crystal & symmetry & case & functional & remark & result \\
\hline
half-Heusler MnCoSb & - & Cu atom occupying a Co lattice site (CuCo), 1 out of 8 & DFT (PBEsol) & - & mean density of states in a window of roughly ±0.4 eV centred on E$_{F}$ 0.571 states/eV per atom; total spin magnetic moment of the cell 26.27 μ_B; maximum site-projected spin moment 3.576 μ_B \\
TlPb & No. 166 & (11$\bar{2}$0) facet, thickness t = 5.1 Å & DFT-LDA & - & mean density of states in a window of roughly ±0.2 eV centred on E$_{F}$ 0.544 states/eV per atom \\
Hf$_{2}$Nb$_{3}$WN$_{6}$ & No. 156 & Ta atom occupying a Nb lattice site (TaNb) (site 1 of 3), with 16.7% tantalum & DFT (PBEsol) & - & mean density of states in a window of roughly ±0.4 eV centred on E$_{F}$ 0.314 states/eV per atom \\
Al$_{3}$P$_{2}$As & No. 156 & (11$\bar{2}$0) facet, thickness t = 9.8 Å & HSE06@PBE & - & EA 4.44 eV \\
AuBr & P42/ncm & sheet, 3 layers & MS2 & - & electron effective mass m* 0.72 m_0 \\
fluorite-type NbH2 & Fm-3m & neutral Nb vacancy, 24-atom cell, Nb-rich & r2SCAN meta-GGA & doubtful: it includes the strain energy of another functional's geometry & formation energy E$_{f}$ 1.52 eV \\
wurtzite AlN & P63mc & (10-10) surface, 8.1 Å film & PBE+D3 & doubtful: it includes the strain energy of another functional's geometry & surface energy per unit area 2.68 J/m2 \\
HfMoN$_{2}$ & No. 187 & (11$\bar{2}$0) facet, thickness t = 5.4 Å & DFT (PBEsol) & - & mean density of states in a window of roughly ±0.2 eV centred on E$_{F}$ 0.237 states/eV per atom \\